Simulation summary

Compound, Functional, Distance to the nearest N atom (at its lowest site) [Å], Height above the clean surface's outermost atom (at its lowest site) [Å], Bader charge (at its lowest site) [e], Magnitude of its Hirshfeld spin moment (at its lowest site) [μB]
single C adatom on uncoated TiN(100), r2SCAN+rVV10, 1.32, 1.08, -0.22, 0.00